Computed values

[rMS-RPBEl] Au5Ge (No. 2): DOS near EF (about ±0.4 eV) = 0.333 states/eV per atom